Computed values

a-Al2O3 slab with 7.2 surface OH per nm², Mo(CO)6 adsorbed on a full inhibitor layer of butyltrihydroxysilane (bound by Si(nBu)(OH)3 + OH* → SiC4H11O3* + H2O; 3.6 per nm²), less one molecule per cell,, 10 Pa gas pressure, 1.11 nm² cell by transition-state theory on optB88-vdW//r2SCAN+rVV10 (remark: not checked against measurements; one patch of a glass that a learned potential made; the reference layer relaxed to a lower form; the slab has a lower form; with estimated vibrations) => log10 of the equilibrium site occupancy (fraction of sites) by the intact molecule at 250 °C, neglecting reactions -4.4
α-cristobalite SiO2(101) with 4.9 Q3 silanols (single Si-OH) per nm², reaction O-H* + Ru(EtCp)(dmpd) → O-Ru(dmpd)* + EtCpH (first ligand exchange; dmpd = 2,4-dimethylpentadienyl), 1.63 nm² surface cell by ωB97M-V//r2SCAN+rVV10 (remark: r2SCAN+rVV10 missed its lab check on barriers) => forward reaction barrier from the adsorbed state 2.00 eV, transition state energy with respect to the isolated reactants 0.84 eV, reverse barrier from the adsorbed products 0.78 eV, overall energy barrier including desorption (largest rise from any state to a later one) 2.88 eV
aqueous cleavage of the Si-H bond of Si(SiH3)3-H (a cluster model of silicon) by water (helped by F⁻), plus 3 explicit H2O, etchant conc. 1 M, proceeding associatively by ωB97M-V/C-PCM//B3LYP-D4 (remark: this method missed its lab check; the change with temperature is unreliable) => log₁₀(k_TST/s⁻¹) per bond (80 °C, [etchant] = 1 M) -7.3
Ta [Im-3m], silicon diffusion via vacancies, substituting for Ta, as a complex with a vacant Ta site by PBEsol on r2SCAN geometries (remark: not checked against measurements) => E_m (3D) 0.90 eV, highest saddle-point energy for solute jumps, relative to the most stable solute–vacancy pair 0.71 eV, E_b(solute–vacancy), with E_b > 0 for attraction 0.56 eV
hydrolysis of the Si–N bond in the silicon nitride cluster model Si(NH2)2(OH)-NHSiH3 by water in aqueous solution, model with 3 extra explicit waters, reacting associatively in pure water by LC-ωPBE-D3(BJ)/SMD//B3LYP-D4 (remark: this method missed its lab check; in ωB97M-V/SMD it lies below a neighboring minimum, so is no barrier from that side) => free energy of the second transition state (2 hydrogen transfers) with respect to the isolated reactants at 25 °C 47.7 kJ mol⁻¹, Gibbs free energy of the fourth transition state (H transfer) relative to the separated reactants at 25 °C 21.5 kJ mol⁻¹
Ca2Pd3Ge (calcium palladium germanide) [R-3m], r2SCAN-relaxed structure by HSE06 => specific Sharvin conductance, (0001) plane 0.350 ×10¹⁵ S/m², specific Sharvin conductance, (10-10) plane 0.238 ×10¹⁵ S/m², specific Sharvin conductance, (11-20) plane 0.239 ×10¹⁵ S/m², specific Sharvin conductance, (10-11) plane 0.252 ×10¹⁵ S/m²
wurtzite AlN with Ga on 16.7% of the cation sites, stress-free, one quasi-random Al40Ga8N48 cell by LDA (remark: the same calculation in r2SCAN+rVV10 missed its lab check) => kt² 6.0 %
a free-standing (010) film of 6 cation layers cut from polar orthorhombic (Pca21) ZrO2, polar axis c, with 1 NH3 taken up on each face per 27 Å² cell by r2SCAN+rVV10 (remark: not checked against measurements) => mean metal–ligand bond distance ⟨d⟩ in metal layer 1 numbered from the surface and averaged over the two faces 2.122 Å, mean metal–ligand bond distance ⟨d⟩ in metal layer 2 numbered from the surface and averaged over the two faces 2.146 Å, mean metal–ligand bond distance ⟨d⟩ in metal layer 3 numbered from the surface and averaged over the two faces 2.153 Å
Ga2O3 with an amorphous structure, O atom (bonded to 3 Ga; 2.61 Å from the defect) at an O vacancy holding one H (charge -1; as H on metal; the missing O was bonded to 3 Ga; nearest metals Ga at 1.5 Å, Ga at 1.7 Å, Ga at 2.2 Å, Ga at 2.9 Å and Ga at 3.4 Å) by LAK on r2SCAN geometries (remark: such values missed their lab check; a learned potential made the glass; metals trap two of the electrons, and in HSE06 such forms are almost never as stable as charge +1; includes a lasting rearrangement of the glass) => ¹⁷O NMR quadrupolar coupling parameter C_Q 5.07 MHz
gaseous SbBr, name: antimony monobromide by ωB97X-D3(BJ) => Sb-Br internuclear distance 2.466 Å
BN [F-43m], carbon-for-boron substitution paired with an oxygen-for-nitrogen substitution, charge 0, atom: N with 1 C at 1.46 Å and 3 B at 1.54 to 1.58 Å, 1.5 Å from the defect by r2SCAN ΔSCF (remark: such values missed their lab check) => N 1s XPS chemical shift relative to the defect-free host 0.71 eV, initial-state contribution to the N 1s core-level shift relative to the perfect crystal 0.77 eV, core-hole screening component of the nitrogen 1s XPS chemical shift vs. the defect-free crystal -0.06 eV
ionizing collision of an electron with a free NbF3Cl2 molecule producing NbF3Cl + Cl⁺ + 2e by r2SCAN-D4//ωB97X-D3(BJ) (remark: not checked against measurements) => 0 K thermochemical limit for the reaction 16.74 eV
single Cu atom adsorbed on a pseudomorphic Ru single layer on Cu(111) by RPBE (remark: not checked against measurements; the adatom is metastable, as it's lower once it enters or rearranges the surface; the adatom is partly embedded, or the surface buckles under it; the program warned about an electronic state; the added element's arrangement is assumed) => ΔE_hop, easy direction 0.133 eV
an extra Li atom in amorphous Ta3N5, Fermi level at mid-gap by PBEsol on r2SCAN geometries (remark: not checked against measurements; a learned potential made the glass) => lowest-energy charge state 1 e
AlN:Ca,Ti (16.7 and 16.7 cat%, respectively), layered hexagonal structure with the layers fixed flat, relaxed lattice parameters and positions (zero stress), one Al32Ca8Ti8N48 SQS, no configurational averaging by PBEsol (remark: not checked against measurements) => a-axis lattice constant 3.437 Å, cell parameter c 4.299 Å
the reaction MoCl4(g) + 2 SiH4(g) → Mo(s) + 2 SiCl2(g) + 4 H2(g) by CCSD(T) with measured sublimation enthalpies => change in enthalpy on reaction, ΔH, at 298 K -0.69 eV
clean Ru(0001), trichloro(cyclopentadienyl)hafnium adsorbed on a full inhibitor layer of acetic acid (bound by AcOH → C2H3O2* + ½ H2; 7.6 per nm²), less one molecule per cell,, 1.57 nm² supercell by transition-state theory on optB88-vdW//r2SCAN+rVV10 (remark: not checked against measurements; with estimated vibrations) => base-10 logarithm of the rate constant for desorption of the intact molecule in s⁻¹ at 150 °C 12.3
Li-P co-doped wurtzite AlN with 12.5% Li and 12.5% P on the cation sites, relaxed lattice parameters and positions (zero stress), one Al36Li6P6N48 SQS, no configurational averaging by r2SCAN+rVV10 (remark: not checked against measurements) => a-axis lattice constant 3.093 Å, cell parameter c 4.943 Å
Ni-Al compound NiAl [Pm-3m], N(i) diffusion, highest saddle point along the three-dimensional migration path, N adjacent to 2 Al and 2 Ni by r²SCAN => lower local-mode energy ħω_⊥ of nitrogen transverse to the path (frozen host) 72 meV, higher vibrational energy ħω of N perpendicular to the migration path (host atoms fixed) 91 meV
gas-phase oxidative addition Ru(C2H5)Cp(CO) + CH4 → RuH(C2H5)(CH3)Cp(CO) by ωB97X-D3(BJ) => r(C···H) in the product (cleaved bond) 2.08 Å, Mayer bond order of the broken C-H bond in the product 0.07, Ru–C internuclear separation for the product's new bond 2.13 Å, MBO(Ru–C) for the new bond in the product 0.91, Ru–H internuclear separation for the product's new bond 1.57 Å, MBO(Ru–H) for the new bond in the product 0.75
PtF5 on Pt(111) by optB88-vdW//rev-vdW-DF2 (remark: the same calculation in rev-vdW-DF2 missed its lab check) => ΔE_ads (negative for stable adsorption) -3.69 eV, ΔE_f (vs. Pt(s), HF(g), H2(g)) 3.86 eV
amorphous HfO2 with 6.7 OH per nm², reaction O-H* + PH3 → O-PH2* + H2, 1.19 nm² cell, gas at 10 Pa by transition-state theory on HSE06-D3(BJ)//r2SCAN+rVV10 (remark: r2SCAN+rVV10 missed its lab check on sticking probabilities; a lower path may exist; one patch of a glass that a learned potential made; with estimated vibrations) => Arrhenius activation energy of the reaction from the adsorbed state at 250 °C 2.40 eV, log10 of the rate constant from the adsorbed state in s⁻¹ at 250 °C -11.6, common logarithm of the rate coefficient for the reverse process (per second) at 250 °C -3.9, log10 γ (γ = reaction probability per collision) at 250 °C -20.9
amorphous InGaZnO4 surface with OH at an areal density of 6.9 nm⁻², Cl atom (bonded to Ga) of intact adsorbed GaCl3, at a coverage of 0.86/nm² by HSE06 ΔSCF on r2SCAN+rVV10 geometries (remark: its lab check passed, but had no case like this; one small patch, and a learned potential made the glass; the surface is metastable, as it has a lower form; at best metastable, as a reacted form is lower) => E_B(Cl 2p3/2) (adsorbate-free surface E_vac = 0, calibrated to one experimental line) 204.21 eV
amorphous In-Ga-Zn oxide (In:Ga:Zn = 4:2:3), Ga atom (neighbours O at 1.84, 1.84, 1.86 and 1.89 Å; nearest metal In at 2.99 Å), defect-free, quenched sample 1 by r²SCAN (remark: not checked against measurements; a learned potential made the glass) => initial-state contribution to the Ga 1s binding energy shift from the average over Ga atoms in the defect-free film 0.13 eV
SiCl4 adsorbate on a substrate-free MoS2 monolayer, intact molecule, surface coverage 0.72 nm^-2 by r2SCAN+rVV10 => shortest nonbonded distance from Cl of the adsorbed species to S of the substrate surface 3.64 Å, maximum change in Si–Cl bond length upon adsorption 0.002 Å
clean (110)-oriented RuAl surface, surface Ru atom (bonded to 6 Al and 4 Ru, and to F and Ta of the adsorbate; 0.1 Å above the adsorbate-free surface's top heavy atom; one of 2 alike) beside intact adsorbed TaF5, at a coverage of 1.00/nm² by PBEsol ΔSCF on r2SCAN+rVV10 geometries (remark: its lab check passed, but had no case like this; its calibration, in a metal, may not carry over) => E_B(Ru 3d5/2) (E_F = 0, calibrated to one experimental line) 278.86 eV
gas-phase ion-pair formation e⁻ + AlMe2(CF3) → AlMe(CF3)⁺ (rearranged) + CH3⁻ + e⁻ by PBE0-D3(BJ)//ωB97X-D3(BJ) (remark: not checked against measurements) => 0 K thermochemical limit for the reaction 9.53 eV
Y-doped ferroelectric orthorhombic ZrO2 (Pca2_1) with 12.5% of the cations substituted, the dopants clustered on neighboring sites and charge-compensating vacancies on 3.12% of the O sites, fully relaxed Zr28Y4O62 supercell by r2SCAN+rVV10 (remark: the polar phase is strongly distorted) => mean net Bader charge of Y 2.24 e, mean net Bader charge of Zr 2.69 e, mean net Bader charge of O -1.36 e
aqueous cleavage of the Si-O bond of SiF3-OSO2OH (a cluster model of SiO2 in sulfuric acid) by OH⁻, plus 3 explicit H2O, etchant conc. 1 M, proceeding associatively by ωB97M-V/SMD//B3LYP-D4 (remark: this method missed its lab check; the change with temperature is unreliable) => activation free energy at 80 °C (largest rise from the reactants or any earlier minimum) 21.3 kJ mol⁻¹, log₁₀(k_TST/s⁻¹) per bond (80 °C, [etchant] = 1 M) 9.7
Ti5Si3 (titanium silicide) [P63/mcm], platinum diffusion via vacancies, substituting for Ti, as a complex with a vacant Ti site by optB86b-vdW on r2SCAN geometries (remark: the same calculation in r2SCAN missed its lab check; a lower electronic state may exist) => diffusion activation energy at constant vacancy concentration 2.21 eV
eta2-CuAl [C2/m] by PBEsol (remark: not checked against measurements) => e-ph coupling constant 0.198, xx transport coupling constant λ_tr, with x parallel to a 0.188, yy component of the transport electron-phonon coupling constant λ_tr (along b) 0.187, zz component of the transport electron-phonon coupling constant λ_tr 0.208, logarithmically averaged phonon energy ħω_log 22.2 meV
gas-phase dissociation PbMe2 → PbMe + CH3 by B2GP-PLYP-D3(BJ)//ωB97X-D3(BJ) (remark: not checked against measurements) => bond strength (BDE, 0 K) 1.84 eV